MnAsSe4 (C2/m)
functional: r2SCAN+rVV10
Mn local moment: 3.05 Bohr magnetons

Rb3GdF6 (C2)
functional: r2SCAN
Gd local moment: 6.84 Bohr magnetons

UNpN4 (R-3m)
functional: r2SCAN
U local moment: 0.06 Bohr magnetons
Np local moment: 1.32 Bohr magnetons

Rb2Cd3ScF12 (R-3m)
functional: r2SCAN
Cd local moment: 0.08 Bohr magnetons

TlInPaBr6 (P-31c)
functional: r2SCAN+rVV10
Pa local moment: 0.97 Bohr magnetons

MnCo2AuN (P4/mmm)
functional: r2SCAN
Mn local moment: 3.20 Bohr magnetons
Co local moment: 1.61 Bohr magnetons
Au local moment: 0.10 Bohr magnetons

Pd2MnSi (Cmcm)
functional: r2SCAN
Pd local moment: 0.11 Bohr magnetons
Mn local moment: 4.12 Bohr magnetons
Si local moment: -0.04 Bohr magnetons

Ca2EuV2O8 (R-3m)
functional: r2SCAN
Eu local moment: 6.63 Bohr magnetons
V local moment: 0.08 Bohr magnetons

U2VS6 (P21/c)
functional: r2SCAN
U local moment: 1.77 Bohr magnetons
V local moment: 1.36 Bohr magnetons

Ni4Rh2Pt3 (C2/m)
functional: r2SCAN
Rh local moment: 0.90 Bohr magnetons

Cs2UNp2S6 (C2/m)
functional: r2SCAN+rVV10
U local moment: 2.07 Bohr magnetons
Np local moment: 3.56 Bohr magnetons

YCr2Fe2 (I4/mmm)
functional: r2SCAN
Y local moment: 0.09 Bohr magnetons
Cr local moment: 2.35 Bohr magnetons
Fe local moment: -2.17 Bohr magnetons

Hf3VMn8 (Cm)
functional: r2SCAN
V local moment: -2.14 Bohr magnetons

CsCuNpS3 (Cmcm)
functional: r2SCAN+rVV10
Cu local moment: -0.06 Bohr magnetons
Np local moment: 2.96 Bohr magnetons

RbPuBrCl3 (C2/m)
functional: r2SCAN+rVV10
Pu local moment: 4.69 Bohr magnetons

VOBr2 (Immm)
functional: r2SCAN+U+rVV10
V local moment: 0.86 Bohr magnetons
O local moment: -0.14 Bohr magnetons
Br local moment: -0.03 Bohr magnetons

Li4CeSc3S8 (R-3m)
functional: r2SCAN
Ce local moment: 0.94 Bohr magnetons

Ag2PbIrCl8 (P2/m)
functional: r2SCAN+rVV10
Ag local moment: 0.10 Bohr magnetons
Ir local moment: 0.22 Bohr magnetons

Hf2VMn3 (R-3m)
functional: r2SCAN
Hf local moment: -0.60 Bohr magnetons
V local moment: -1.82 Bohr magnetons
Mn local moment: 2.70 Bohr magnetons

La2Co (P-1)
functional: r2SCAN
Co local moment: 0.43 Bohr magnetons

Mn2NbSe6 (C2/m)
functional: r2SCAN+rVV10
Mn local moment: 3.41 Bohr magnetons
Nb local moment: 0.35 Bohr magnetons

Fe3RhPd2 (Cmmm)
functional: r2SCAN
Rh local moment: 0.90 Bohr magnetons
Pd local moment: 0.39 Bohr magnetons

Ni2RhSe4 (Imma)
functional: r2SCAN
Rh local moment: 0.05 Bohr magnetons

K2Cr2US6 (C2/m)
functional: r2SCAN
Cr local moment: 2.84 Bohr magnetons
U local moment: 1.89 Bohr magnetons

PaPuBr6 (C2/m)
functional: r2SCAN+rVV10
Pa local moment: 1.29 Bohr magnetons
Pu local moment: 5.24 Bohr magnetons

CrB-type LaGa (Cmcm)
functional: r2SCAN
La local moment: 0.03 Bohr magnetons

Rb2NaZnF6 (Fm-3m)
functional: r2SCAN
Zn local moment: 0.27 Bohr magnetons
F local moment: 0.12 Bohr magnetons

VCrMn2 (P4/mmm)
functional: r2SCAN
V local moment: -2.13 Bohr magnetons
Cr local moment: -2.91 Bohr magnetons
Mn local moment: 3.34 Bohr magnetons

CoMn2O4 (P41)
functional: r2SCAN+U
Co local moment: -2.57 Bohr magnetons

SrCuVSe3 (P21/m)
functional: r2SCAN
Cu local moment: -0.09 Bohr magnetons
V local moment: 2.05 Bohr magnetons

La8SiBi5 (I-4)
functional: r2SCAN+rVV10
Si local moment: -0.05 Bohr magnetons

YbOSe (P4/nmm)
functional: r2SCAN
Yb local moment: 0.66 Bohr magnetons